Simulation summary

polar orthorhombic (Pca21) ZrO2 with Ca on 3.12% of the cation sites and W on 3.12% of the cation sites (stress-free, one quasi-random Zr30CaWO64 cell, single domain, axis 1 the long one and 3 along the polarization as counted from fluorite) was studied in DFT (LDA) (remark: not checked against measurements), where its piezoelectric modulus e33 equals -1.80 C/m², its piezoelectric modulus e31 equals -1.41 C/m², its piezoelectric modulus e32 equals -1.70 C/m², its piezoelectric modulus e15 equals -0.19 C/m² and its piezoelectric modulus e24 equals 0.78 C/m². heavily doped InP (F-43m) with 3.12% substitution of In by Sc ([Sc] = 6.1×10²⁰ cm⁻³) (neutral impurity centers of point symmetry -43m, periodically repeated, lattice vectors from the r2SCAN+rVV10 pristine crystal) was studied in DFT (r2SCAN) (remark: not checked against measurements), where its mean radius R_1 of the first coordination shell of Sc equals 2.549 angstrom, its Sc offset from the regular lattice position equals 0.00 angstrom and its mean radius R_1 of the replaced atom's first coordination shell in the dopant-free host equals 2.549 angstrom. Within PBEsol on HSE06 geometries, an O monovacancy next to Cl on the O site in m-ZrO₂ (charge +2, spin 1/2, on the O site with 3 Zr at a mean 2.09 Å and the O site with 3 Zr at a mean 2.09 Å, about C1 symmetry, nucleus: Cl with 4 Zr at 2.43 to 3.01 Å and 4 O at 2.70 to 2.77 Å, part of the defect, 3.88 Å from the atom with the most spin) is found to have a C_Q(³⁵Cl) of 13.6 MHz and a net spin within the atom's Voronoi cell of 0.073 electrons. Within PBEsol ΔSCF on r2SCAN geometries, an O atom (bonded to 4 Al at 1.79 to 2.27 Å; 3.5 Å from the defect's centre; 3.5 Å into the amorphous Al2O3 from the electrode's outer plane) at N on O's site (1.0 Å outside the electrode's outer plane) in a stack of Mo(110)/amorphous Al₂O₃/Mo(110) with an excess of 6.2 O atoms nm⁻² (remark: atoms' shifts narrowly missed their lab check; one small model of the interface; the stack has a lower, rebuilt form; includes a wider rearrangement of the stack; atoms move off their sites; the oxide's binding energies are probably too high) is found to have an O 1s BE (vs. E_F, calibrated to one measured line) of 532.03 eV. Within PBE0-D3(BJ)//ωB97X-D3(BJ), the gas-phase dissociative ionization e⁻ + CrO2H(NMe2) → CrO2(NMe2)⁺ + H + 2 e⁻ (remark: not checked against measurements; the double hybrid and the other functionals disagree) is found to have a reaction threshold energy from thermochemistry at 0 K of 10.93 eV. Co substituting for Al at the Σ9 (221)[1-10] symmetric tilt grain boundary in CsCl-type NiAl (4.06 solute atoms per nm²) was studied in r2SCAN + Landauer transport (remark: this method missed its lab check on pure metals' clean boundaries; a lower structure may exist; the functionals differ widely on the added resistance; what a magnetic solute adds depends strongly on the functional; may not be converged), where its solute-induced increase in specific grain boundary resistance equals 0.18 fΩ m², its AR equals 1.29 fΩ m², its average electron reflection coefficient equals 57.8 % and its ballistic Landauer conductance per unit area equals 0.4472 ×10¹⁵ S/m². A Zn atom (bonded to 5 O; to 4 O without the defect; 2.71 Å from the defect) at interstitial H (charge -1; as a hydroxyl; nearest metals Zn at 2.2 Å, Zn at 2.4 Å, Zn at 2.5 Å, Zn at 2.5 Å and Zn at 2.6 Å) in amorphous In-Zn-O with In:Zn = 1:3 was studied in HSE06 on r2SCAN geometries (remark: such values missed their lab check; a learned potential made the glass; it may ionize in a larger cell; metals trap two of the electrons, and in HSE06 such forms are almost never as stable as charge +1), where its nuclear quadrupole coupling constant C_Q of ⁶⁷Zn equals 16.5 MHz. TaHCl₄ + H₂ → TaH₂Cl₃ + HCl (gas-phase protonolysis) was studied in CCSD(T)//ωB97X-D3(BJ) (remark: the same calculation in ωB97M-V missed its lab check on transition metals' reaction enthalpies), where its reaction enthalpy ΔH_r (298 K) equals 133.1 kJ mol⁻¹. Within DFT (r2SCAN), an O atom (bonded to 4 In at 2.08 to 2.38 Å) in amorphous In2O3 (defect-free, quenched sample 5) (remark: such values missed their lab check; a learned potential made the glass) is found to have a ¹⁷O quadrupolar coupling constant C_Q of 1.86 MHz and a η_Q of 0.50. Within r2SCAN molecular dynamics, the recoil ejection of Ti from the surface of initially bare TiN(100) surface with N replaced by 3 Cl (2.8 per nm²) (outward normal kick of 9.7 eV, Ti site with 1 Ti-N and 4 Ti-Cl bonds to the surface, 0.48 Å down from the uppermost atom, 0.71 nm² surface cell at 0 K, one trajectory) is found to have a pull-back force on Ti at 8.67 fs of 2.49 eV/Å, a pull-back force on Ti at 18.09 fs of 1.38 eV/Å, a pull-back force on Ti at 26.35 fs of 2.50 eV/Å, a pull-back force on Ti at 37.24 fs of 3.91 eV/Å, a pull-back force on Ti at 50.48 fs of 2.81 eV/Å and a pull-back force on Ti at 64.02 fs of 1.95 eV/Å. Within transition-state theory with Eckart tunneling on PBE0-D3(BJ)//ωB97X-D3(BJ), the gas-phase silylation Hf(N(CH3)2)3Cp + SiH4 → Hf(N(CH3)2)3(SiH3) + CpH (remark: not checked against measurements) is found to have a log₁₀ of the rate coefficient in cm³ molecule⁻¹ s⁻¹ at 100 °C in the high-pressure limit of -44.5, a log₁₀ of the rate coefficient in cm³ molecule⁻¹ s⁻¹ at 200 °C in the high-pressure limit of -37.9, a log₁₀ of the rate coefficient in cm³ molecule⁻¹ s⁻¹ at 300 °C in the high-pressure limit of -33.6 and a log₁₀ of the rate coefficient in cm³ molecule⁻¹ s⁻¹ at 400 °C in the high-pressure limit of -30.5. Within RPBE ΔSCF on r2SCAN+rVV10 geometries, a surface Ti atom (bonded to 8 Si, and to Br of the adsorbate; 0.1 Å above the adsorbate-free surface's top heavy atom; one of 2 alike) beside reacted SiBr4 (split into Br2Si (on Si and Ti) and 2 × Br (on Ti)) on clean (001) face of TiSi₂ in the C54 structure (adsorbate coverage of 0.64 per nm²) (remark: its lab check passed, but had no case like this; the thin slab distorts; the surface is metastable, as it has a lower form; other products may be lower) is found to have a Ti 2p3/2 relative binding energy (substrate line set to zero) of 0.72 eV. The etch step (*Si)(*SiH)SiH2 → the surface without it + SiH2(g) (SiH2 leaving; once the site has reacted with 1 H2) on (110)-oriented silicon in which every top surface atom carries one H atom (supercell cross-section 1.25 nm²) was studied in r2SCAN+rVV10 (remark: this method missed its lab check on barriers; no saddle was found), where its activation barrier equals 3.40 eV. Within r2SCAN+rVV10, a short-circuited W(110)/Hf₀.₅Zr₀.₅O₂(001)/W(110) capacitor with a polar Pca2_1 film (8 cation planes thick, ordered alloy, bcc W strained to fit the film, abrupt single-domain model, polarization counted from cubic fluorite, with Mo in place of all the outermost cations and 1 O added for each outermost cation at its top interface, polarized toward the top interface) (remark: not checked against measurements) is found to have an out-of-plane zero-field polarization of the structure at the film center, relative to cubic fluorite of 60.2 μC/cm2, an electric displacement field at the center of the film of 61.9 μC/cm2, a perpendicular strain ε_⊥ at the centre of the film, measured from bulk with the same in-plane lattice of -0.3 % and a mean out-of-plane polar cation–anion off-centring in the bulk material of 0.29 angstrom. Within LAK ΔSCF on r2SCAN geometries, an In atom (neighbours O at 2.04, 2.04, 2.10, 2.20 and 2.59 Å; nearest metal Zn at 3.00 Å; 2.74 Å from the defect) at an O vacancy (charge +2; the missing O was bonded to 4 In; nearest metals In at 2.6 Å, In at 2.7 Å, In at 2.7 Å, In at 2.8 Å and Zn at 3.4 Å) in amorphous In-Zn-O with In:Zn = 1:1 (remark: not checked against measurements; a learned potential made the glass; includes a lasting rearrangement of the glass; without the cell's charged background, about 0.2 eV higher per unit of positive charge) is found to have an In 3d BE shift vs. mean In BE of the defect-free film of 0.49 eV. An In atom (bonded to 5 O; 2.93 Å from the defect) at interstitial H (charge -1; as a hydroxyl; nearest metals Zn at 2.6 Å, In at 2.9 Å, In at 2.9 Å, Ga at 3.0 Å and In at 3.1 Å) in amorphous In-Ga-Zn oxide (In:Ga:Zn = 3:1:1) was studied in DFT (r2SCAN) (remark: not checked against measurements; a learned potential made the glass; it may ionize in a larger cell; metals trap two of the electrons, and in HSE06 such forms are almost never as stable as charge +1; without the cell's charged background, about 0.2 eV higher per unit of positive charge; with the core hole its sign may differ), where its initial-state In 1s binding energy relative to the average for indium in the defect-free film equals -0.03 eV and its initial-state chemical shift of the In 1s XPS binding energy from the same atom's defect-free value equals -0.19 eV.